Relaxed structures from a DFT study of the ligand transfer F* + In(CH3)3 → CH3* + InF(CH3)2, which hands CH3 to a top Al atom (originally bonded to 5 F) on α-AlF3(01-12) at its fivefold site

They can include metastable forms and reference structures, such as a clean host or a free molecule. Learned potentials proposed many of the starting structures, and made any amorphous part.

A slab (Al48C3F144H9In), relaxed in r2SCAN+rVV10 with the first 56 atoms held:
205
Lattice="13.872 0 0 0.5614 13.8607 0 0 0 27.5" pbc="T T F"
F 6.68 0.451 6
F 13.616 0.451 6.001
F 3.353 3.916 6
F 10.285 3.914 6.001
F 6.958 7.379 6.001
F 13.898 7.383 6
F 3.633 10.847 6
F 10.57 10.849 6
F 1.965 0.369 7.363
F 8.901 0.369 7.363
F 3.991 1.794 7.396
F 10.927 1.794 7.397
F 5.574 3.834 7.363
F 12.509 3.834 7.362
F 0.663 5.26 7.395
F 7.6 5.259 7.396
F 2.246 7.3 7.363
F 9.181 7.299 7.362
F 4.272 8.725 7.396
F 11.207 8.725 7.395
F 5.854 10.765 7.363
F 12.791 10.765 7.363
F 0.944 12.19 7.396
F 7.88 12.19 7.396
Al 0.153 0.141 7.579
Al 7.089 0.141 7.579
Al 3.762 3.606 7.579
Al 10.697 3.606 7.58
Al 0.434 7.072 7.579
Al 7.37 7.071 7.579
Al 4.042 10.536 7.579
Al 10.978 10.537 7.579
Al 3.605 0.18 7.966
Al 10.541 0.18 7.967
Al 0.277 3.646 7.966
Al 7.214 3.645 7.967
Al 3.886 7.111 7.966
Al 10.822 7.111 7.965
Al 0.559 10.576 7.966
Al 7.494 10.576 7.966
F 6.93 1.913 8.076
F 13.866 1.913 8.076
F 2.002 3.298 8.083
F 8.938 3.297 8.086
F 3.603 5.378 8.076
F 10.539 5.378 8.075
F 5.611 6.763 8.085
F 12.546 6.763 8.082
F 7.211 8.843 8.075
F 14.147 8.843 8.077
F 2.283 10.227 8.084
F 9.219 10.228 8.083
F 3.883 12.308 8.076
F 10.819 12.308 8.077
F 5.891 13.693 8.084
F 12.827 13.693 8.084
F 4.146 3.336 9.414
F 0.817 6.802 9.42
F 7.746 6.809 9.424
F 4.419 10.271 9.424
F 11.357 10.265 9.417
F 1.098 13.727 9.419
F 8.025 13.734 9.423
F 11.053 3.367 9.477
F 3.292 0.605 9.615
F 10.227 0.596 9.615
F 6.925 4.074 9.619
F 13.838 4.079 9.609
F 3.569 7.541 9.613
F 10.509 7.512 9.618
F 7.175 11 9.614
F 14.117 10.999 9.615
F 2.138 4.067 10.85
F 5.455 0.6 10.882
F 12.397 0.583 10.874
F 0.69 2.009 10.862
F 7.603 2.016 10.882
F 4.275 5.487 10.875
F 5.733 7.537 10.873
F 12.676 7.524 10.866
F 0.946 8.943 10.884
F 7.877 8.951 10.883
F 2.408 10.992 10.878
F 9.34 10.997 10.874
F 4.554 12.414 10.885
F 11.492 12.401 10.865
F 9.077 4.068 10.972
F 11.216 5.475 10.963
Al 0.274 0.275 11.129
Al 7.211 0.279 11.139
Al 3.884 3.744 11.124
Al 0.55 7.202 11.133
Al 7.486 7.21 11.142
Al 4.159 10.674 11.139
Al 11.094 10.67 11.131
Al 3.743 0.283 11.349
Al 10.679 0.268 11.349
Al 0.426 3.74 11.327
Al 10.831 3.732 11.262
Al 4.023 7.215 11.345
Al 0.693 10.673 11.348
Al 7.628 10.679 11.349
Al 7.356 3.75 11.357
Al 10.958 7.208 11.356
F 3.491 2.047 11.613
F 10.433 2.01 11.63
F 5.592 3.423 11.592
F 12.576 3.386 11.614
F 7.088 5.517 11.613
F 14.052 5.502 11.617
F 2.27 6.889 11.611
F 9.199 6.899 11.622
F 3.771 8.977 11.618
F 10.704 8.979 11.591
F 5.873 10.355 11.615
F 12.813 10.35 11.611
F 7.374 12.44 11.612
F 14.325 12.437 11.618
F 2.553 13.815 11.613
F 9.483 13.803 11.609
F 6.901 0.738 12.878
F 13.844 0.753 12.865
F 3.572 4.213 12.862
F 7.161 7.684 12.876
F 14.113 7.659 12.875
F 3.847 11.141 12.878
F 10.785 11.125 12.87
F 0.882 3.477 13.041
F 10.625 4.108 13.009
F 4.128 0.011 13.074
F 7.675 3.471 13.071
F 4.41 6.945 13.069
F 11.37 7.02 13.065
F 1.087 10.392 13.068
F 8.01 10.406 13.072
F 11.622 13.794 13.059
F 11.227 2.056 14.334
F 2.12 0.646 14.425
F 4.279 2.146 14.41
F 5.72 4.126 14.424
F 12.765 4.144 14.394
F 7.86 5.633 14.43
F 2.393 7.59 14.397
F 9.314 7.636 14.415
F 4.539 9.082 14.431
F 5.996 11.043 14.426
F 12.947 11.042 14.404
F 1.245 12.535 14.38
F 8.141 12.541 14.407
Al 0.38 0.406 14.504
Al 7.302 0.42 14.528
F 9.045 0.623 14.465
Al 3.997 3.886 14.502
F 0.979 5.62 14.5
Al 0.651 7.364 14.522
Al 7.581 7.363 14.522
F 11.496 9.09 14.455
Al 4.256 10.82 14.525
Al 11.197 10.816 14.518
Al 10.982 3.812 14.833
Al 0.585 3.856 14.833
Al 3.885 0.402 14.91
Al 10.829 0.393 14.885
Al 7.491 3.865 14.907
Al 4.153 7.332 14.904
Al 11.079 7.331 14.897
Al 0.832 10.804 14.898
Al 7.766 10.8 14.911
F 9.216 3.507 15.018
F 10.723 5.601 15.009
F 5.672 0.077 15.106
F 12.646 0.059 15.092
F 0.25 2.069 15.105
F 7.133 2.054 15.136
F 2.372 3.538 15.081
F 3.833 5.528 15.117
F 5.947 7.038 15.104
F 12.91 7.022 15.112
F 0.525 9.005 15.141
F 7.432 9.008 15.14
F 2.631 10.492 15.104
F 9.564 10.492 15.091
F 11.075 12.448 15.134
F 4.123 12.466 15.14
F 10.604 0.742 16.505
F 3.577 0.833 16.494
F 0.441 4.181 16.532
F 7.18 4.27 16.496
F 3.831 7.72 16.492
F 10.826 7.725 16.501
F 0.548 11.245 16.48
F 7.481 11.225 16.496
H 12.095 2.665 16.68
C 11.452 3.546 16.774
H 11.935 4.491 17.032
H 10.609 3.326 17.424
H 13.333 0.673 17.561
H 1.17 1.246 17.568
C 0.224 1.223 18.112
In 13.435 3.233 18.404
H 0.39 0.724 19.065
H 12.48 5.587 19.292
H 0.375 5.545 19.478
C 13.324 4.979 19.611
H 13.214 4.723 20.663

A slab (Al48C3F144H9In), relaxed in r2SCAN+rVV10 with the first 56 atoms held:
205
Lattice="13.872 0 0 0.5614 13.8607 0 0 0 27.5" pbc="T T F"
F 6.68 0.451 6
F 13.616 0.451 6.001
F 3.353 3.916 6
F 10.285 3.914 6.001
F 6.958 7.379 6.001
F 13.898 7.383 6
F 3.633 10.847 6
F 10.57 10.849 6
F 1.965 0.369 7.363
F 8.901 0.369 7.363
F 3.991 1.794 7.396
F 10.927 1.794 7.397
F 5.574 3.834 7.363
F 12.509 3.834 7.362
F 0.663 5.26 7.395
F 7.6 5.259 7.396
F 2.246 7.3 7.363
F 9.181 7.299 7.362
F 4.272 8.725 7.396
F 11.207 8.725 7.395
F 5.854 10.765 7.363
F 12.791 10.765 7.363
F 0.944 12.19 7.396
F 7.88 12.19 7.396
Al 0.153 0.141 7.579
Al 7.089 0.141 7.579
Al 3.762 3.606 7.579
Al 10.697 3.606 7.58
Al 0.434 7.072 7.579
Al 7.37 7.071 7.579
Al 4.042 10.536 7.579
Al 10.978 10.537 7.579
Al 3.605 0.18 7.966
Al 10.541 0.18 7.967
Al 0.277 3.646 7.966
Al 7.214 3.645 7.967
Al 3.886 7.111 7.966
Al 10.822 7.111 7.965
Al 0.559 10.576 7.966
Al 7.494 10.576 7.966
F 6.93 1.913 8.076
F 13.866 1.913 8.076
F 2.002 3.298 8.083
F 8.938 3.297 8.086
F 3.603 5.378 8.076
F 10.539 5.378 8.075
F 5.611 6.763 8.085
F 12.546 6.763 8.082
F 7.211 8.843 8.075
F 14.147 8.843 8.077
F 2.283 10.227 8.084
F 9.219 10.228 8.083
F 3.883 12.308 8.076
F 10.819 12.308 8.077
F 5.891 13.693 8.084
F 12.827 13.693 8.084
F 4.146 3.336 9.414
F 0.817 6.801 9.42
F 7.746 6.81 9.425
F 4.42 10.27 9.424
F 11.356 10.266 9.417
F 1.098 13.726 9.418
F 8.025 13.734 9.422
F 11.053 3.367 9.477
F 3.291 0.605 9.615
F 10.227 0.596 9.615
F 6.925 4.075 9.619
F 13.838 4.08 9.608
F 3.569 7.54 9.613
F 10.509 7.512 9.619
F 7.176 10.999 9.614
F 14.116 11 9.615
F 2.138 4.068 10.849
F 5.455 0.6 10.88
F 12.397 0.583 10.874
F 0.69 2.009 10.86
F 7.603 2.016 10.881
F 4.276 5.487 10.875
F 5.733 7.537 10.875
F 12.676 7.523 10.866
F 0.946 8.944 10.883
F 7.877 8.952 10.885
F 2.408 10.992 10.877
F 9.34 10.997 10.876
F 4.554 12.414 10.884
F 11.492 12.401 10.866
F 9.078 4.068 10.973
F 11.216 5.474 10.963
Al 0.274 0.275 11.129
Al 7.211 0.279 11.138
Al 3.884 3.745 11.124
Al 0.55 7.202 11.132
Al 7.487 7.21 11.143
Al 4.159 10.674 11.138
Al 11.094 10.67 11.131
Al 3.743 0.284 11.348
Al 10.679 0.267 11.349
Al 0.426 3.74 11.326
Al 10.831 3.731 11.262
Al 4.023 7.215 11.346
Al 0.693 10.673 11.348
Al 7.356 3.75 11.357
Al 10.958 7.207 11.356
Al 7.628 10.679 11.351
F 3.49 2.047 11.611
F 10.433 2.01 11.63
F 5.592 3.423 11.591
F 12.576 3.386 11.613
F 7.088 5.517 11.613
F 14.053 5.502 11.618
F 2.27 6.89 11.611
F 9.199 6.899 11.623
F 3.771 8.977 11.618
F 10.704 8.978 11.591
F 5.873 10.356 11.615
F 12.814 10.35 11.611
F 7.374 12.441 11.612
F 14.325 12.437 11.618
F 2.552 13.815 11.613
F 9.483 13.803 11.609
F 6.901 0.739 12.877
F 13.842 0.755 12.865
F 3.573 4.213 12.862
F 7.163 7.683 12.878
F 14.113 7.662 12.874
F 3.847 11.141 12.878
F 10.785 11.123 12.871
F 0.883 3.472 13.039
F 10.625 4.107 13.008
F 4.127 0.012 13.072
F 7.675 3.471 13.071
F 4.41 6.945 13.069
F 11.369 7.021 13.066
F 1.088 10.393 13.068
F 8.008 10.407 13.074
F 11.623 13.794 13.059
F 11.228 2.055 14.335
F 2.12 0.649 14.422
F 4.28 2.146 14.409
F 5.72 4.125 14.425
F 12.765 4.142 14.391
F 7.859 5.634 14.431
F 2.393 7.591 14.396
F 9.314 7.636 14.423
F 4.537 9.081 14.434
F 5.994 11.043 14.431
F 12.946 11.041 14.403
F 1.245 12.537 14.381
F 8.141 12.541 14.411
Al 0.38 0.408 14.503
Al 7.304 0.421 14.527
F 9.047 0.624 14.462
Al 3.997 3.885 14.501
F 0.982 5.62 14.485
Al 0.652 7.364 14.519
Al 7.581 7.363 14.525
F 11.495 9.088 14.46
Al 4.254 10.82 14.525
Al 11.196 10.816 14.52
Al 10.983 3.81 14.834
Al 0.586 3.857 14.827
Al 3.885 0.402 14.906
Al 10.83 0.393 14.886
Al 7.492 3.865 14.907
Al 4.152 7.332 14.905
Al 11.08 7.329 14.898
Al 0.831 10.805 14.899
Al 7.764 10.801 14.915
F 9.217 3.507 15.017
F 10.724 5.599 15.006
F 5.671 0.077 15.1
F 12.648 0.062 15.095
F 0.254 2.069 15.112
F 7.134 2.054 15.136
F 2.373 3.537 15.08
F 3.832 5.528 15.116
F 5.946 7.037 15.106
F 12.912 7.018 15.11
F 0.525 9.005 15.141
F 7.43 9.008 15.143
F 2.63 10.492 15.106
F 9.563 10.492 15.095
F 11.075 12.448 15.134
F 4.119 12.467 15.134
F 10.602 0.739 16.507
F 3.58 0.828 16.493
F 0.442 4.2 16.523
F 7.181 4.271 16.497
F 3.824 7.714 16.494
F 10.838 7.715 16.507
F 0.546 11.246 16.481
F 7.484 11.224 16.502
H 12.103 2.675 16.699
C 11.449 3.551 16.775
H 11.92 4.502 17.033
H 10.604 3.327 17.423
H 1.165 1.298 17.608
H 13.33 0.725 17.65
C 0.23 1.29 18.174
In 13.447 3.307 18.416
H 12.776 5.846 18.964
H 0.417 0.818 19.136
C 13.336 5.109 19.538
H 0.472 5.48 19.72
H 12.84 4.943 20.493

A slab (Al48C3F144H9In), relaxed in r2SCAN+rVV10 with the first 56 atoms held:
205
Lattice="13.872 0 0 0.5614 13.8607 0 0 0 27.5" pbc="T T F"
F 6.68 0.451 6
F 13.616 0.451 6.001
F 3.353 3.916 6
F 10.285 3.914 6.001
F 6.958 7.379 6.001
F 13.898 7.383 6
F 3.633 10.847 6
F 10.57 10.849 6
F 1.965 0.369 7.363
F 8.901 0.369 7.363
F 3.991 1.794 7.396
F 10.927 1.794 7.397
F 5.574 3.834 7.363
F 12.509 3.834 7.362
F 0.663 5.26 7.395
F 7.6 5.259 7.396
F 2.246 7.3 7.363
F 9.181 7.299 7.362
F 4.272 8.725 7.396
F 11.207 8.725 7.395
F 5.854 10.765 7.363
F 12.791 10.765 7.363
F 0.944 12.19 7.396
F 7.88 12.19 7.396
Al 0.153 0.141 7.579
Al 7.089 0.141 7.579
Al 3.762 3.606 7.579
Al 10.697 3.606 7.58
Al 0.434 7.072 7.579
Al 7.37 7.071 7.579
Al 4.042 10.536 7.579
Al 10.978 10.537 7.579
Al 3.605 0.18 7.966
Al 10.541 0.18 7.967
Al 0.277 3.646 7.966
Al 7.214 3.645 7.967
Al 3.886 7.111 7.966
Al 10.822 7.111 7.965
Al 0.559 10.576 7.966
Al 7.494 10.576 7.966
F 6.93 1.913 8.076
F 13.866 1.913 8.076
F 2.002 3.298 8.083
F 8.938 3.297 8.086
F 3.603 5.378 8.076
F 10.539 5.378 8.075
F 5.611 6.763 8.085
F 12.546 6.763 8.082
F 7.211 8.843 8.075
F 14.147 8.843 8.077
F 2.283 10.227 8.084
F 9.219 10.228 8.083
F 3.883 12.308 8.076
F 10.819 12.308 8.077
F 5.891 13.693 8.084
F 12.827 13.693 8.084
F 4.135 3.339 9.422
F 11.081 3.331 9.419
F 0.819 6.801 9.413
F 4.418 10.274 9.425
F 11.361 10.267 9.42
F 1.091 13.736 9.424
F 8.029 13.731 9.417
F 7.725 6.833 9.477
F 3.287 0.605 9.614
F 10.228 0.603 9.616
F 6.899 4.061 9.615
F 13.836 4.07 9.615
F 3.598 7.54 9.618
F 10.51 7.544 9.608
F 7.181 10.977 9.619
F 14.114 11.006 9.614
F 12.682 7.532 10.848
F 5.451 0.602 10.875
F 12.391 0.596 10.878
F 0.665 2.018 10.885
F 7.602 2.006 10.866
F 9.069 4.048 10.874
F 2.127 4.065 10.881
F 4.275 5.481 10.882
F 11.234 5.474 10.861
F 0.948 8.953 10.874
F 2.405 11.002 10.874
F 9.348 10.989 10.867
F 4.55 12.416 10.883
F 11.491 12.408 10.884
F 5.75 7.534 10.972
F 7.888 8.94 10.964
Al 0.27 0.278 11.139
Al 7.205 0.274 11.131
Al 3.883 3.744 11.139
Al 10.818 3.74 11.13
Al 0.557 7.21 11.123
Al 4.159 10.675 11.142
Al 11.094 10.667 11.133
Al 3.739 0.284 11.349
Al 10.676 0.277 11.348
Al 0.415 3.748 11.349
Al 7.351 3.733 11.349
Al 7.503 7.197 11.263
Al 10.97 7.205 11.326
Al 0.696 10.68 11.347
Al 4.029 7.215 11.357
Al 7.631 10.673 11.357
F 3.485 2.045 11.612
F 10.436 2.041 11.618
F 5.593 3.407 11.609
F 12.536 3.419 11.613
F 7.105 5.475 11.63
F 14.035 5.512 11.612
F 2.264 6.888 11.591
F 9.248 6.851 11.613
F 3.76 8.982 11.613
F 10.725 8.967 11.616
F 5.871 10.365 11.623
F 12.815 10.354 11.611
F 7.376 12.444 11.591
F 14.315 12.442 11.618
F 2.545 13.82 11.615
F 9.486 13.815 11.611
F 6.895 0.729 12.87
F 13.83 0.745 12.88
F 3.571 4.202 12.878
F 10.516 4.217 12.864
F 14.117 7.678 12.861
F 3.834 11.148 12.877
F 10.786 11.125 12.875
F 11.427 6.94 13.038
F 7.297 7.572 13.01
F 4.12 0.011 13.072
F 7.732 3.398 13.059
F 0.8 3.476 13.073
F 4.349 6.935 13.071
F 1.082 10.412 13.071
F 8.041 10.486 13.067
F 11.632 13.857 13.068
F 7.899 5.521 14.335
F 2.106 0.648 14.428
F 9.058 0.647 14.402
F 4.25 2.145 14.409
F 11.228 2.14 14.381
F 12.663 4.112 14.422
F 0.953 5.61 14.407
F 2.393 7.59 14.421
F 9.438 7.61 14.392
F 4.532 9.098 14.429
F 5.986 11.1 14.422
F 12.937 11.056 14.399
F 1.21 12.547 14.439
Al 0.366 0.426 14.527
Al 7.308 0.421 14.519
Al 3.974 3.885 14.528
Al 10.923 3.872 14.504
F 5.717 4.087 14.465
Al 0.67 7.35 14.5
F 11.524 9.085 14.492
Al 4.253 10.827 14.524
Al 11.196 10.83 14.522
F 8.168 12.555 14.459
Al 7.655 7.277 14.836
Al 11.13 7.322 14.827
Al 3.876 0.404 14.911
Al 10.814 0.409 14.898
Al 0.557 3.869 14.908
Al 7.501 3.858 14.885
Al 4.164 7.33 14.906
Al 0.824 10.797 14.908
Al 7.752 10.795 14.9
F 5.889 6.973 15.02
F 7.397 9.065 15.01
F 5.674 0.096 15.091
F 12.613 0.098 15.105
F 0.233 2.072 15.141
F 7.186 2.052 15.135
F 2.343 3.543 15.108
F 9.318 3.524 15.092
F 3.806 5.519 15.136
F 10.794 5.536 15.101
F 12.917 7.001 15.077
F 0.505 8.992 15.116
F 2.619 10.502 15.107
F 9.584 10.485 15.112
F 4.103 12.473 15.139
F 11.069 12.471 15.14
F 3.594 0.827 16.497
F 10.529 0.849 16.48
F 7.274 4.207 16.505
F 0.243 4.305 16.491
F 3.85 7.735 16.495
F 10.99 7.651 16.526
F 0.498 11.179 16.496
F 7.505 11.186 16.506
H 8.771 6.128 16.685
C 8.127 7.01 16.776
H 8.61 7.953 17.041
H 7.284 6.787 17.427
H 10.027 4.129 17.538
H 11.737 4.706 17.527
C 10.796 4.678 18.082
In 10.134 6.686 18.392
H 10.975 4.175 19.031
H 9.413 9.171 19.12
C 10.034 8.424 19.612
H 11.041 8.818 19.747
H 9.611 8.187 20.587

A slab (Al48CF143H3), relaxed in r2SCAN+rVV10 with the first 56 atoms held:
195
Lattice="13.872 0 0 0.5614 13.8607 0 0 0 27.5" pbc="T T F"
F 6.68 0.451 6
F 13.616 0.451 6.001
F 3.353 3.916 6
F 10.285 3.914 6.001
F 6.958 7.379 6.001
F 13.898 7.383 6
F 3.633 10.847 6
F 10.57 10.849 6
F 1.965 0.369 7.363
F 8.901 0.369 7.363
F 3.991 1.794 7.396
F 10.927 1.794 7.397
F 5.574 3.834 7.363
F 12.509 3.834 7.362
F 0.663 5.26 7.395
F 7.6 5.259 7.396
F 2.246 7.3 7.363
F 9.181 7.299 7.362
F 4.272 8.725 7.396
F 11.207 8.725 7.395
F 5.854 10.765 7.363
F 12.791 10.765 7.363
F 0.944 12.19 7.396
F 7.88 12.19 7.396
Al 0.153 0.141 7.579
Al 7.089 0.141 7.579
Al 3.762 3.606 7.579
Al 10.697 3.606 7.58
Al 0.434 7.072 7.579
Al 7.37 7.071 7.579
Al 4.042 10.536 7.579
Al 10.978 10.537 7.579
Al 3.605 0.18 7.966
Al 10.541 0.18 7.967
Al 0.277 3.646 7.966
Al 7.214 3.645 7.967
Al 3.886 7.111 7.966
Al 10.822 7.111 7.965
Al 0.559 10.576 7.966
Al 7.494 10.576 7.966
F 6.93 1.913 8.076
F 13.866 1.913 8.076
F 2.002 3.298 8.083
F 8.938 3.297 8.086
F 3.603 5.378 8.076
F 10.539 5.378 8.075
F 5.611 6.763 8.085
F 12.546 6.763 8.082
F 7.211 8.843 8.075
F 14.147 8.843 8.077
F 2.283 10.227 8.084
F 9.219 10.228 8.083
F 3.883 12.308 8.076
F 10.819 12.308 8.077
F 5.891 13.693 8.084
F 12.827 13.693 8.084
F 4.139 3.339 9.417
F 0.813 6.809 9.423
F 7.744 6.813 9.425
F 4.421 10.276 9.426
F 11.355 10.251 9.414
F 1.103 13.728 9.423
F 8.023 13.733 9.429
F 11.044 3.361 9.484
F 3.305 0.601 9.621
F 10.192 0.632 9.586
F 6.93 4.073 9.618
F 13.849 4.063 9.616
F 3.573 7.542 9.614
F 10.512 7.513 9.622
F 7.181 11.006 9.615
F 14.116 11.004 9.615
F 12.397 0.578 10.843
F 11.486 12.393 10.796
F 5.47 0.605 10.928
F 0.686 1.999 10.885
F 7.61 2.01 10.883
F 2.135 4.066 10.864
F 4.274 5.49 10.878
F 5.733 7.542 10.879
F 12.671 7.527 10.873
F 0.945 8.953 10.883
F 7.879 8.956 10.882
F 2.409 11.003 10.879
F 9.345 10.997 10.881
F 4.558 12.418 10.888
F 9.075 4.054 10.984
F 11.211 5.469 10.96
Al 0.279 0.276 11.138
Al 7.221 0.28 11.148
Al 3.879 3.748 11.134
Al 0.547 7.204 11.141
Al 7.485 7.212 11.145
Al 4.161 10.678 11.141
Al 11.095 10.66 11.126
Al 10.68 0.261 11.251
Al 10.83 3.731 11.282
Al 0.697 10.677 11.35
Al 7.63 10.679 11.35
Al 3.744 0.286 11.359
Al 0.425 3.74 11.356
Al 7.35 3.751 11.358
Al 4.022 7.217 11.352
Al 10.959 7.198 11.365
F 3.488 2.045 11.615
F 10.443 1.979 11.631
F 5.589 3.418 11.579
F 12.57 3.374 11.606
F 7.086 5.519 11.611
F 14.044 5.505 11.614
F 2.269 6.896 11.61
F 9.197 6.901 11.619
F 3.771 8.984 11.615
F 10.707 8.978 11.608
F 5.878 10.362 11.619
F 12.811 10.364 11.614
F 7.386 12.444 11.624
F 14.316 12.443 11.615
F 2.55 13.815 11.631
F 9.506 13.786 11.593
F 7.024 0.74 12.915
F 13.788 0.724 12.896
F 3.587 4.212 12.87
F 7.173 7.697 12.879
F 14.116 7.692 12.868
F 3.851 11.147 12.88
F 10.795 11.159 12.876
F 10.622 4.09 13.019
F 11.635 13.672 12.952
F 4.142 0.008 13.077
F 0.866 3.441 13.053
F 7.642 3.462 13.069
F 4.411 6.958 13.073
F 11.357 6.981 13.074
F 1.086 10.437 13.077
F 8.029 10.415 13.074
F 11.164 1.956 14.227
F 12.733 4.081 14.347
F 0.975 5.625 14.335
F 2.118 0.638 14.397
F 4.275 2.142 14.405
F 7.841 5.634 14.405
F 2.398 7.6 14.421
F 9.324 7.602 14.428
F 4.538 9.096 14.427
F 11.497 9.079 14.397
F 6.008 11.052 14.422
F 12.937 11.062 14.402
F 8.196 12.557 14.384
Al 0.38 0.452 14.542
Al 3.975 3.888 14.525
F 5.708 4.11 14.456
Al 0.656 7.345 14.514
Al 7.59 7.364 14.528
Al 4.26 10.826 14.529
Al 11.211 10.787 14.516
F 1.171 12.574 14.466
Al 10.886 0.309 14.615
Al 7.313 0.414 14.585
F 9.126 0.587 14.806
Al 3.882 0.41 14.907
Al 11.004 3.781 14.903
Al 0.552 3.9 14.888
Al 7.488 3.882 14.907
Al 4.154 7.338 14.919
Al 11.098 7.301 14.916
Al 0.828 10.792 14.921
Al 7.773 10.806 14.902
F 9.203 3.51 14.964
F 5.683 0.062 15.103
F 2.36 3.545 15.081
F 3.838 5.542 15.119
F 10.766 5.571 15.097
F 12.917 7.017 15.099
F 5.956 7.06 15.106
F 0.518 9.005 15.113
F 7.464 9.023 15.14
F 2.625 10.519 15.108
F 9.591 10.532 15.107
F 4.13 12.47 15.132
F 12.568 0.129 15.174
F 7.158 2.045 15.154
F 0.259 2.067 15.169
F 11.126 12.493 15.175
F 3.586 0.822 16.488
F 7.203 4.28 16.498
F 0.376 4.388 16.468
F 3.861 7.756 16.501
F 10.842 7.809 16.481
F 0.492 11.203 16.498
F 7.51 11.284 16.474
C 11.291 3.129 16.731
H 10.773 2.169 16.908
H 12.329 2.99 17.037
H 10.847 3.809 17.465
